Crystal; Symmetry; System; Theory; Remark; Result
Co2PBi; P-6m2; -; LDA; -; "DOS within ~0.2 eV of E_F 0.465 states/eV per atom; Fermi-surface average of v_F 4.518 10⁵ m/s"
Ga1 P1 Ru2; P2₁, no. 4; uniaxial [001] strain of -3%, laterally clamped; MACE-MPA-0 (machine-learned potential); -; "energy difference ΔE with respect to the unstrained lattice 10.37 meV per atom; uniaxial stress σ (positive in tension) -8.449 GPa"
Ba1 Hf1 Mg1 O6 Zr1; I4̄, no. 82; -; GGA-PBEsol; -; formation energy per atom -3.13 eV per atom
Mg1 O6 Sn2 Zn1; R3, no. 146; -; LDA; -; θ_D^el 495.6 K
Ba2 O6 Pb1 Zr1; Fm3̄m, no. 225; +2% (111) biaxial strain, out-of-plane dimension fixed; GGA-PBEsol; -; low-frequency dielectric constant 79.7
C5 Ti8; R3̄m, no. 166; -; GGA-PBE; doubtful: the average over energy may be far from the value at the Fermi level itself, and can even change the other way; DOS within ~0.4 eV of E_F 0.506 states/eV per atom
Cs4 S4 Sn1; P4̄3m, no. 215; -; PW91; doubtful; hole effective mass m_h* harmonically averaged over directions 3.687 m0
double perovskite Rb₂AgSbCl₆; -; biaxially strained by -2.4% in the (111) plane; r²SCAN+D3(BJ); -; computed VBM–CBM gap 1.49 eV